DFT results

Calculations on gaseous Al(tBu)Cl2 with PBE0-D3(BJ) yield a central-atom-to-ligand Al-C distance of 1.959 Å, a central-atom-to-ligand Al-Cl distance of 2.093 Å, an intrinsic atomic orbital charge on the central Al of 1.02 e and a Bader charge of the central Al atom of 2.32 e.
With ωB97X-D3(BJ), we obtain for an intermediate of the gas-phase ligand exchange NiCp2 + AlCl3 → NiCpCl + AlCpCl2 (triplet, with both the old and the new bonds) an Al–C distance (bond formed in the reaction) of 2.04 Å and an Al–C Mayer BO (bond made in the reaction) of 0.91.
With ωB97X-D3(BJ), we obtain for gaseous AlMe(OAc) (name: (acetato)(methyl)aluminium) an Al(center)–C(ligand) distance of 1.962 Å, an Al(center)–O(ligand) distance of 1.933 Å, an angle C-Al-O of 111 ° and an O–Al–O valence angle of 68 °.
With ωB97X-D3(BJ), we obtain for the transition structure for gas-phase silyl-group transfer between Al(C$_{2}$H$_{5}$)$_{3}$ and SiH$_{4}$ to form Al(C$_{2}$H$_{5}$)$_{2}$(SiH$_{3}$) and C$_{2}$H$_{6}$ (singlet reaction channel) a breaking Al–C bond length of 2.12 Å, a Mayer bond index of the breaking Al···C bond of 0.65, a breaking H–Si bond length of 1.87 Å, a Mayer bond index of the breaking H···Si bond of 0.39, an Al-Si distance (forming bond) of 2.63 Å and a Mayer bond order of the forming Al-Si bond of 0.45.
Calculations on an intermediate in the gas-phase exchange of ligands between B(CH$_{3}$)$_{3}$ and AlH$_{3}$ to give BH(CH$_{3}$)$_{2}$ and AlH$_{2}$(CH$_{3}$) (spin singlet, original and newly formed bonds coexisting) with ωB97X-D3(BJ) yield an Al–C distance (bond formed in the reaction) of 2.12 Å and an Al–C Mayer BO (bond made in the reaction) of 0.48.
With ωB97X-D3(BJ), we obtain for the transition state of the gas-phase ligand exchange CoCp(CO)2 + AlH3 → CoH(CO)2 + AlH2Cp (reaction step 2 of 2 on the singlet potential energy surface) an Al–C distance (bond formed in the reaction) of 2.08 Å and an Al–C Mayer BO (bond made in the reaction) of 0.86.
Calculations on the transition state of the gas-phase ligand exchange Si(CH3)3(N(CH3)2) + AlH3 → SiH(CH3)2(N(CH3)2) + AlH2(CH3) (singlet reaction channel) with ωB97X-D3(BJ) yield an Al-C distance (forming bond) of 2.19 Å and a Mayer bond order of the forming Al-C bond of 0.46.
Calculations on gaseous Al(C5Me5) (name: (pentamethylcyclopentadienyl)aluminium) with ωB97X-D3(BJ) yield an Al(center)–C(ligand) distance of 2.290 Å.
With ωB97X-D3(BJ), we obtain for gaseous AlMe(NHMe)⁻ (singlet, anion of: methyl(methylamido)aluminium) an Al(center)–C(ligand) distance of 2.057 Å, a d(Al–N) of 1.854 Å and an angle C-Al-N of 97 °.
Calculations on the reactant complex (RC) of the protolysis Al(C$_{2}$H$_{5}$)$_{3}$(g) + CH$_{3}$OH(g) → Al(C$_{2}$H$_{5}$)$_{2}$(CH$_{3}$O)(g) + C$_{2}$H$_{6}$(g) (singlet spin state) with ωB97X-D3(BJ) yield an Al–C distance (bond broken in the reaction) of 1.99 Å, a Mayer bond order (MBO) of the Al–C bond cleaved during the reaction of 0.98, a H–O distance (bond broken in the reaction) of 0.97 Å, a Mayer bond order (MBO) of the H–O bond cleaved during the reaction of 0.92, an Al–O distance (bond formed in the reaction) of 2.01 Å and an Al–O Mayer BO (bond made in the reaction) of 0.44.
Calculations on an intermediate of the gas-phase ligand exchange MoH2Cp2 + AlCl3 → MoH2CpCl + AlCpCl2 (singlet, with both the old and the new bonds) with ωB97X-D3(BJ) yield an Al–C distance (bond formed in the reaction) of 1.95 Å and an Al–C Mayer BO (bond made in the reaction) of 0.92.
With ωB97X-D3(BJ), we obtain for the gas-phase protonolysis TS for Al(C$_{2}$H$_{5}$)$_{3}$ + HCl → Al(C$_{2}$H$_{5}$)$_{2}$Cl + C$_{2}$H$_{6}$ (singlet reaction channel) a breaking Al–C bond length of 2.04 Å, a Mayer bond index of the breaking Al···C bond of 0.84, a breaking H–Cl bond length of 1.39 Å, a Mayer bond index of the breaking H···Cl bond of 0.69, an Al-Cl distance (forming bond) of 2.54 Å and a Mayer bond order of the forming Al-Cl bond of 0.39.
Calculations on an intermediate of the gas-phase ligand exchange Ga(C2H5)3 + AlCl3 → Ga(C2H5)2Cl + Al(C2H5)Cl2 (singlet, with both the old and the new bonds) with ωB97X-D3(BJ) yield an Al–C distance (bond formed in the reaction) of 2.04 Å and an Al–C Mayer BO (bond made in the reaction) of 0.76.
With ωB97X-D3(BJ), we obtain for the AlH(CH$_{3}$)$_{2}$ + Zn(C$_{2}$H$_{5}$)$_{2}$ → AlH(C$_{2}$H$_{5}$)(CH$_{3}$) + Zn(C$_{2}$H$_{5}$)(CH$_{3}$) ligand-exchange transition state in the gas phase (singlet reaction channel) a breaking Al–C bond length of 2.05 Å, a Mayer bond index of the breaking Al···C bond of 0.76, a breaking Zn–C bond length of 2.13 Å, a Mayer bond index of the breaking Zn···C bond of 0.54, an Al-C distance (forming bond) of 2.18 Å and a Mayer bond order of the forming Al-C bond of 0.50.
With ωB97X-D3(BJ), we obtain for the transition state of the gas-phase ligand exchange Pt(MeCp)(CH3)3 + AlI3 → Pt(MeCp)(CH3)2I + Al(CH3)I2 (singlet path) an Al-C distance (forming bond) of 1.97 Å and a Mayer bond order of the forming Al-C bond of 1.00.
With ωB97X-D3(BJ), we obtain for gaseous AlMe(NHtBu)⁺ (singlet, cation of: (tert-butylamido)(methyl)aluminium) an Al(center)–C(ligand) distance of 1.904 Å, a d(Al–N) of 1.722 Å and an angle C-Al-N of 166 °.
Calculations on gaseous Al(iBu)⁺ (doublet, cation of: isobutylaluminium) with ωB97X-D3(BJ) yield an Al(center)–C(ligand) distance of 2.012 Å.
Calculations on the transition state of the gas-phase reaction Al(CH3)3 + Si(NH2)4 → Al(NHSi(NH2)3)(CH3)2 + CH4 (singlet path; second reactant: a molecular model of an amino group; surface modeled: silicon nitride) with ωB97X-D3(BJ) yield a breaking Al–C bond length of 2.16 Å, a Mayer bond index of the breaking Al···C bond of 0.62, a breaking H–N bond length of 1.33 Å, a Mayer bond index of the breaking H···N bond of 0.36, an Al-N distance (forming bond) of 1.93 Å and a Mayer bond order of the forming Al-N bond of 0.67.